Computed values

RPBE-D3(0) on r2SCAN+rVV10 geometries gives one P atom on free-standing pristine monolayer 1H-WSe2 (where it lands) a net spin moment of 1 μB.